Simulation summary

DFT-PBE gives Sc3AlGa2N6 (space group C2/m, #12) an average volume per atom of 10 Å^3/atom.